We ran r²SCAN on Y5Si2Sb2 (Cmce, no. 64) and found that its charge-current spin polarization P_j (majority spin positive) is 0.00 %, its minimum plasma frequency over all directions is 1.43 eV, its largest principal plasma frequency is 2.20 eV, its ρλ is 33.8 10⁻¹⁶ Ω m², its product of bulk resistivity and mean free path along the most favourable axis is 28.8 10⁻¹⁶ Ω m² and its resistivity times electron mean free path along the axis where the product is largest is 50.3 10⁻¹⁶ Ω m².
When HfReSi (hafnium rhenium silicide) (P-62m, no. 189) is calculated with r²SCAN, the charge-current spin polarization P_j (majority spin positive) is 0.00 %, the minimum plasma frequency over all directions is 1.80 eV, the largest principal plasma frequency is 3.19 eV, the ρλ is 36.5 10⁻¹⁶ Ω m², the product of bulk resistivity and mean free path along the most favourable axis is 20.1 10⁻¹⁶ Ω m² and the resistivity times electron mean free path along the axis where the product is largest is 61.3 10⁻¹⁶ Ω m².
When ScTe (Fm-3m) is calculated with r²SCAN, the charge-current spin polarization P_j (majority spin positive) is 0.00 %, the minimum plasma frequency over all directions is 5.11 eV, the largest principal plasma frequency is 5.11 eV, the ρλ is 11.3 10⁻¹⁶ Ω m², the product of bulk resistivity and mean free path along the most favourable axis is 11.3 10⁻¹⁶ Ω m² and the resistivity times electron mean free path along the axis where the product is largest is 11.3 10⁻¹⁶ Ω m².
When Li2HfAs2 (lithium hafnium arsenide) (P-3m1, no. 164) is calculated with r²SCAN+rVV10, the charge-current spin polarization P_j (majority spin positive) is 0.00 %, the √⟨v_F²⟩ is 3.64 10⁵ m/s, the minimum plasma frequency over all directions is 0.47 eV, the ρλ is 224.0 10⁻¹⁶ Ω m², the product of bulk resistivity and mean free path along the most favourable axis is 172.6 10⁻¹⁶ Ω m² and the resistivity times electron mean free path along the axis where the product is largest is 553.9 10⁻¹⁶ Ω m².